Computed values

According to r2SCAN+rVV10, the (011) face of orthorhombic AgGe2P3 in Imm2, no. 44 has an E_surf of 0.80 J/m².

Experimentally, MoO3 (phase not stated) has a formation enthalpy of -745.6 kJ/mol (298 K, nonstoichiometric compound). According to r2SCAN+rVV10, rhombohedral MoO3 in R3, no. 146 has an enthalpy of formation of -2.04 eV/atom.

Experimentally, VBiO4 (C2/c) has a bulk modulus of 150 GPa. At the r2SCAN+U level, orthorhombic VBiO4 in Pbcn, no. 60 shows a bulk modulus B of 89 GPa.

At the HSE06 level, monoclinic Al2CdSiN4 in Pc, no. 7 shows a calculated energy gap of 3.72 eV.

At the r2SCAN level, the (01-12) face of trigonal ZnCuLuAs2 in P3m1, no. 156 shows an E_surf of 0.69 J/m².

According to r2SCAN, the (010) face of monoclinic TiZr3Pb4O12 in Cm, no. 8 has an E_surf of 1.19 J/m².

At the Boltzmann equation in r2SCAN level, Sr6YAl(BO3)6 in R-3 shows a coherence fraction κ_C/(κ_P + κ_C) at room temperature from r2SCAN BTE calculations of 16.10 %, a ratio of maximum to minimum directional lattice thermal conductivity at room temperature from the Boltzmann transport equation with the r2SCAN functional of 1.12, a lattice contribution to the thermal conductivity along the least conducting axis at room temperature, calculated by solving the BTE with the r²SCAN functional of 2.30 W/(m K), a r2SCAN Boltzmann-equation mean phonon linewidth relative to frequency at room temperature of 2.30 % and an orientationally averaged κ_lat at room temperature from r2SCAN of 2.39 W/(m K).

In the lab, BaO (Fm-3m) shows a cohesive energy of 5.09 eV per atom (298.15 K, enthalpy of atomisation at 298 K). In the lab, BaO (cubic, Fm-3m) shows a density of 5.992 g/cm³ (single crystal, 298 K). At the r2SCAN level, NiAs-type BaO shows a ρ of 6.20 g cm⁻³, a decomposition energy (negative if stable) of 15 meV/atom and an atomisation energy per atom of 5.18 eV/atom.